Calculated properties

formula; space group; expt.; method; highest polar LO phonon frequency [cm-1]
Al₂SnO₄; Ama2; -; r²SCAN; 994
MgNiAl₄O₈; R3m; -; r2SCAN+U and HSE06; 847
Na₂H₄Te₂O₇; P1̄; -; r²SCAN; 3445
MgBeSe₂; I4̄2d; -; r²SCAN; 510
ZnO; P3m1; ZnO (P63mc): zone-centre LO phonon = 72 meV (approximate); r²SCAN; 562
In₂SnO₅; Cmcm; -; r²SCAN; 762
MgInAlO4; P4122; -; r²SCAN; 762
MgCrF5; C2/c; -; r2SCAN+U and HSE06; 760
AlRhO₃; P6₃/mmc; -; r²SCAN; 785
potassium borohydride; P4₂/nmc; -; r²SCAN; 2410
silver hexafluorogermanate; P2₁/c; -; r²SCAN; 628
RbPrTe₄; P4/nbm; -; r2SCAN and r2SCAN+rVV10; 172
LaCrOS₂; Pnma; -; r2SCAN and PBEsol+U; 586
CuCr₃O₈; C2/m; -; r2SCAN+U and PBEsol+U; 960
BeCdSi2P4; I-4; -; r²SCAN; 544
silica; Cm; -; r²SCAN; 1259